First-principles data

| crystal | space group | system | theory | remark | thermopower at 600 K for a doping level of 1e+18 cm⁻³ [μV/K] | thermopower at 600 K for a doping level of 1e+19 cm⁻³ [μV/K] | thermopower at 600 K for a doping level of 1e+20 cm⁻³ [μV/K] | thermopower at 600 K for a doping level of 1e+21 cm⁻³ [μV/K] |
|---|---|---|---|---|---|---|---|---|
| RhTeCl | C2/m | electrons as charge carriers | r²SCAN+SOC | The undoped crystal's own electrons and holes change the coefficient by 10 μV/K or more up to 10¹⁹ per cm³ at 900 K, and the second set's often at heavier doping and lower temperature too. Those values hang on the gap, and on giving electrons and holes the same relaxation time. r2SCAN usually makes a gap too narrow. HSE06 gives these bands a gap of 1.63 eV | -697 | -501 | -307 | -136 |